With HSE06-D3(BJ) on r²SCAN+rVV10 geometries, we obtain for free-standing monolayer h-BN with a divacancy (in a periodic sheet of 70 atoms) a theoretical gap between the filled and empty levels at Γ of 3.51 eV.